First-principles data

We ran HSE06 on ThGeO4 in I41/amd and found that its energy of formation is -2.90 eV per atom. When Ca3Co(CN)3 in R-3c is calculated with r2SCAN, the energy of formation is -0.63 eV per atom. We ran r2SCAN on ScWTcOs in P4/nmm and found that its energy of formation is -0.30 eV per atom. When K2Pb2S3 in P2/c is calculated with r2SCAN, the energy of formation is -0.94 eV per atom. When wolframite-type ScNbO4 in P2/c is calculated with r²SCAN+rVV10, the energy of formation is -3.41 eV per atom. We ran r²SCAN+rVV10 on Na2AgVSe4 in Pc and found that its energy of formation is -0.81 eV per atom. When AlMgLu in P-62m is calculated with r2SCAN, the energy of formation is -0.29 eV per atom. We ran r2SCAN on Pb<sub>2</sub>In<sub>8</sub>Pd<sub>6</sub>La in I4/mmm and found that its energy of formation is -0.47 eV per atom.